First-principles data

## W(110), with half a layer of O in threefold hollows (2×1) versus amorphous HfO2 with 6.7 OH per nm², initial uptake of tetrakis(dimethylamido)hafnium with no inhibitor, partial pressure of the precursor: 10 Pa
transition-state theory on rev-vdW-DF2//r2SCAN+rVV10 (no better than guessing on published processes) results
remark: this method missed its lab check on sticking probabilities; first steps on ideal surfaces, not a film's selectivity; one patch of a glass that a learned potential made; this approach missed its lab check on selectivity; uptake on O-covered W may be too high
log10 of the uptake rate on O-covered W over that on HfO2 (150 °C): 0.0
log10 of the uptake rate on O-covered W over that on HfO2 (250 °C): 0.0
log10 of the uptake rate on O-covered W over that on HfO2 (350 °C): 0.2